Computed values

We ran HSE06 on ZrTaN3 (Pnma) and found that its net magnetic moment is 0.00 μB per atom. When Zn5Al3CrTa3N12 (Pc) is calculated with r2SCAN, the density is 6.73 g/cm³, the energy above competing phases is 63 meV/atom and the cohesive energy is 5.20 eV/atom. When Sr2Ti6O13 (C2/m) is calculated with r2SCAN+U+rVV10, the formation energy is -3.33 eV per atom. We ran r2SCAN on SrNd2Os3Si9 (Fmm2) and found that its bulk modulus is 117 GPa. We ran a learned potential, on slabs that it relaxed and DFT didn't on Bf-titanium monoboride and found that its mean surface energy of the equilibrium shape, from slabs that a learned potential relaxed and DFT didn't is 3.04 J/m², its share of the equilibrium shape on its main form of face, from slabs that a learned potential relaxed and DFT didn't is 46 %, its flatness of the equilibrium shape, from slabs that a learned potential relaxed and DFT didn't is 1.22, its elongation of the equilibrium shape, from slabs that a learned potential relaxed and DFT didn't is 1.01 and its sphericity of the equilibrium shape, from slabs that a learned potential relaxed and DFT didn't is 0.92. We ran PBEsol on YGe15Si2 (P-3m1) and found that its bulk modulus is 70 GPa. When GeNb7S16 (P-1) is calculated with r2SCAN+rVV10 (remark: the magnetic order is undecided), the largest atomic moment is 0.21 μB and the magnetisation is 0.00 T. We ran r2SCAN on a (10-10)-oriented surface of manganese mononitride (P63/mmc) and found that its adsorption energy of whole H2O in r2SCAN is -0.64 eV. When a neutral V_Ca center in CaSn3Te4 (I-43m) is calculated with r2SCAN, the change of the net moment by a vacancy is 0.00 μB. We ran r2SCAN on a H_i center in Co12Zn3GaN3 (R-3m) and found that its binding energy of one added H atom is 0.40 eV, its volume that one added H atom takes up is 0.8 Å³, its change of the cell's net moment with one H atom added is -3.14 μB and its net moment lost on adding one H atom is 3.14 μB. We ran r2SCAN+rVV10 on a (11-20)-oriented surface of Hf2Pt2SnGe (R3m) and found that its surface energy is 2.27 J/m². When a (10-13)-oriented surface of SrZnSi (P63/mmc) is calculated with r2SCAN, the work function is 2.90 eV. When Sr2CoMnSi2O10 (P-1) is calculated with r2SCAN, the shear modulus is 72 GPa and the Young's modulus is 181 GPa. We ran HSE06 without dispersion (on r2SCAN+rVV10's structures) on NbPo2 (P63/mmc) (scheme: MBD-FI, parts: layers) and found that its exfoliation energy in HSE06 without a dispersion term is 0.7 meV/Å². We ran r2SCAN on ZrCuSb (F-43m) and found that its bulk modulus is 107 GPa. We ran r2SCAN+rVV10 on Li3Sc4O5 (P-3m1) and found that its density is 3.11 g/cm³, its energy above competing phases is 97 meV/atom, its cohesive energy is 5.64 eV/atom and its states at Fermi level is 0.29 per eV per atom. We ran HSE06 on Na23Ag(CN2)12 (Cm) and found that its theoretical band gap is 3.99 eV. When TaFe3 (P63/mmc) (compare: mixture) is calculated with RPBE, the volume in RPBE is 13.17 Å³ per atom, the formation energy in RPBE is 0.020 eV per atom and the largest moment on an atom in RPBE is 1.90 μB. When Zr5Si3O (P63/mcm) is calculated with r2SCAN, the formation energy is -1.39 eV per atom. As measured, TiSi2 (Fddd) has a shear modulus of 115 GPa and a Young's modulus of 255.6 GPa (orthorhombic). We ran r2SCAN on C54-titanium disilicide and found that its shear modulus is 122 GPa and its Young's modulus is 287 GPa. We ran rev-vdW-DF2 on Y3C4I2 (Cmc21) and found that its formation energy is -0.71 eV per atom. We ran r2SCAN+rVV10 on TlSrCl3 (Pnma) and found that its formation energy is -2.20 eV per atom. We ran r2SCAN+rVV10 on Ba4Sr12LaSbS16 (P-1) and found that its shear modulus is 32 GPa and its Young's modulus is 80 GPa. We ran HSE06 on radium oxide (F-43m) and found that its theoretical band gap is 2.64 eV. When LiCuZn2Ga2Si6S6 (C2/m) is calculated with r2SCAN+rVV10, the density is 3.31 g/cm³, the energy above competing phases is 40 meV/atom and the cohesive energy is 4.07 eV/atom. When a (001)-oriented surface of BaZr4N6 (P2/m) is calculated with r2SCAN, the surface energy is 0.56 J/m². When ZnSeCl (P-3m1) is calculated with r2SCAN+rVV10, the formation energy is -0.72 eV per atom. When a (111)-oriented surface of Cu2Ti2O5 (P-1) is calculated with r2SCAN, the surface energy is 0.49 J/m². We ran r2SCAN on Y3ZrTiPt3 (P-31m) and found that its volume is 21.4 Å³ per atom. When Sc4NiAu3Pb4 (I-42m) is calculated with r2SCAN, the density is 10.07 g/cm³, the energy above competing phases is -20 meV/atom, the cohesive energy is 4.15 eV/atom and the states at Fermi level is 0.27 per eV per atom. When a (1-10)-oriented surface of Ti8Ge16O47Se (P1) is calculated with r2SCAN, the surface energy is 0.60 J/m². We ran r2SCAN on RuTaO4 (C2/m) (remark: the magnetic order is undecided) and found that its largest atomic moment is 0.60 μB, its magnetisation is 0.00 T, its size of the spin polarisation at Fermi level is 0.00 % and its lead of parallel spins over the best other order is -2.3 meV per magnetic atom.